Calculated properties

Within PBEsol, the (11-20) surface of NiFe (space group R-3m) (3.7 Å film) (remark: doubtful) is found to have a density of states within about 0.2 eV of the Fermi level of 1.219 states/eV per atom.
Na2Li4InSb (space group R-3m) was studied in PBE, where its density of states within about 0.2 eV of the Fermi level equals 0.324 states/eV per atom.
A 2D form of AuBiAsCl (space group R3m, rhombohedral) (4 layers) was studied in vdW-DF-C09, where its density of states within about 0.2 eV of the Fermi level equals 0.647 states/eV per atom.
A (11-20)-oriented surface of ordered Hf0.5Zr0.5N (space group P-6m2, hexagonal) (7.9 Å film) was studied in PBE, where its density of states within about 0.2 eV of the Fermi level equals 0.531 states/eV per atom.
Within PBE, a (110)-oriented surface of LaAlGe (space group I4_1md, tetragonal) (7.7 Å film) is found to have a density of states within about 0.2 eV of the Fermi level of 0.524 states/eV per atom.
A (001)-oriented surface of delta′-Ti2N (8.8 Å film) was studied in rev-vdW-DF2, where its density of states within about 0.2 eV of the Fermi level equals 0.563 states/eV per atom.
Within r2SCAN, a (10-10)-oriented surface of LiAuSn2 (space group P-3m1, trigonal) (11.3 Å film) is found to have a density of states within about 0.2 eV of the Fermi level of 0.379 states/eV per atom.
A thin film exposing the (10-10) face of SnCu (about 7 Å thick, with Au for the outermost Sn) was studied in optB88-vdW, where its density of states within about 0.2 eV of the Fermi level equals 0.541 states/eV per atom.
Within PBEsol, PdNiAgIn2 (space group P3m1, trigonal) is found to have a density of states within about 0.2 eV of the Fermi level of 0.517 states/eV per atom.
A (111)-oriented surface of Mg3Bi (space group Pm-3m, cubic) (13.2 Å film) was studied in PBE+D3(BJ) (remark: doubtful), where its density of states within about 0.2 eV of the Fermi level equals 0.324 states/eV per atom.
Within PBEsol, a (10-10)-oriented surface of CoPd (space group R-3m, rhombohedral) (3.8 Å film) is found to have a density of states within about 0.2 eV of the Fermi level of 1.392 states/eV per atom, a spin polarisation near the Fermi level of -77.60 % and a largest spin moment on one atom of 2.023 μB.
A (010)-oriented surface of Ta2WCN2 (space group Amm2, orthorhombic) (4.4 Å film) was studied in PBEsol, where its density of states within about 0.2 eV of the Fermi level equals 0.873 states/eV per atom.
A thin film exposing the (0001) face of Tc (about 9 Å thick, with Re for the outermost Tc) was studied in LDA, where its density of states within about 0.2 eV of the Fermi level equals 0.761 states/eV per atom.
A (0001)-oriented surface of Li3Ga2 (space group R-3m, rhombohedral) (9.2 Å film) was studied in PBE, where its density of states within about 0.2 eV of the Fermi level equals 0.467 states/eV per atom.
A thin film exposing the (110) face of Ta (about 9 Å thick, with Ti for the outermost Ta) was studied in PBE, where its density of states within about 0.2 eV of the Fermi level equals 1.721 states/eV per atom, its spin polarisation near the Fermi level equals 3.60 % and its largest spin moment on one atom equals 0.587 μB.
Within r2SCAN, a (010)-oriented surface of RuNiGe2 (space group Pmc2_1, orthorhombic) (6.2 Å film) is found to have a density of states within about 0.2 eV of the Fermi level of 0.520 states/eV per atom.